crystal & space group & experiment & functional & result \\
\hline
K$_{2}$BaS$_{12}$O$_{12}$ & P2/c, #13 & - & r²SCAN shifted to the HSE06 gap & refractive index n at 589 nm for polarisation normal to (100) 1.80; index of refraction for b-polarized light (589 nm) 1.80; c-axis refractive index at 589 nm 1.96 \\
TlV4O10 & P-1 & - & r²SCAN+U shifted to the HSE06 gap & index of refraction for b-polarized light (589 nm) 1.77; RI (λ = 589 nm, ⊥ ab plane) 2.39; refractive index at 589 nm nearly normal to the bc plane 3.00 \\
BiAlO$_{3}$ & R-3c, #167 & - & r²SCAN shifted to the HSE06 gap + spin-orbit coupling & n$_{o}$(589 nm) 2.71; c-axis refractive index at 589 nm 2.77 \\
C$_{12}$H$_{18}$BrNO$_{3}$ & P2$_{1}$, #4 & - & r²SCAN+rVV10 shifted to the HSE06 gap & refractive index (589 nm, 17° from c) 1.63; index of refraction for b-polarized light (589 nm) 1.73; refractive index at 589 nm in a direction 13° from the a axis 1.74 \\
CuPd$_{2}$O$_{5}$ & C2/c, #15 & - & r²SCAN shifted to the HSE06 gap & refractive index (589 nm, 35° from c) 4.01; index of refraction for b-polarized light (589 nm) 4.38; refractive index at 589 nm in a direction 11° from the a axis 4.63 \\
Cs$_{2}$HfS$_{3}$ & Cmcm, #63 & - & r²SCAN+rVV10 shifted to the HSE06 gap & n$_{a}$(589 nm) 2.11; index of refraction for b-polarized light (589 nm) 2.14; c-axis refractive index at 589 nm 2.30 \\
Cs$_{3}$Rh$_{2}$O$_{4}$ & Cmcm, #63 & - & r²SCAN shifted to the HSE06 gap & n$_{a}$(589 nm) 2.07; index of refraction for b-polarized light (589 nm) 2.01; c-axis refractive index at 589 nm 1.70 \\
Tl$_{2}$Ag$_{2}$TeS$_{4}$ & C2/m, #12 & - & r²SCAN shifted to the HSE06 gap & refractive index (589 nm, 7° from c) 4.01; index of refraction for b-polarized light (589 nm) 4.69; refractive index at 589 nm nearly normal to the bc plane 5.26 \\
Pb8O5(AsO4)2 & C2/m & - & r²SCAN shifted to the HSE06 gap & refractive index at 589 nm in a direction 43° from the a axis 2.26; index of refraction for b-polarized light (589 nm) 2.27; refractive index (589 nm, 35° from c) 2.31 \\
SrCuSb & P6$_{3}$/mmc, #194 & - & r²SCAN+rVV10 shifted to the HSE06 gap & n$_{o}$(589 nm) 5.98; c-axis refractive index at 589 nm 5.34 \\
ZnNiScO4 & C2/c & - & r²SCAN+U shifted to the HSE06 gap & c-axis refractive index at 589 nm 2.61; index of refraction for b-polarized light (589 nm) 2.65; refractive index n at 589 nm for polarisation normal to (100) 2.82 \\
β-SrCN$_{2}$ & - & - & r²SCAN shifted to the HSE06 gap & n$_{o}$(589 nm) 1.61; c-axis refractive index at 589 nm 2.14 \\
TlAcUO$_{6}$ & P-31c, #163 & - & r²SCAN shifted to the HSE06 gap & n$_{o}$(589 nm) 2.14; c-axis refractive index at 589 nm 2.05 \\
LaSF & P6$_{3}$/mmc, #194 & LaSF (P4/nmm): refractive index 2.06 (at 589 nm, middle principal value) & r²SCAN shifted to the HSE06 gap & n$_{o}$(589 nm) 2.33; c-axis refractive index at 589 nm 2.39 \\
Cs2BaPbSb2 & Pmc21 & - & r²SCAN shifted to the HSE06 gap + spin-orbit coupling & n$_{a}$(589 nm) 3.66; index of refraction for b-polarized light (589 nm) 3.77; c-axis refractive index at 589 nm 3.29 \\
C$_{8}$H$_{16}$O$_{5}$Sn & C2/c, #15 & - & r²SCAN+rVV10 shifted to the HSE06 gap & index of refraction for b-polarized light (589 nm) 1.60; refractive index at 589 nm nearly normal to the bc plane 1.62; refractive index (589 nm, 5° from c) 1.70 \\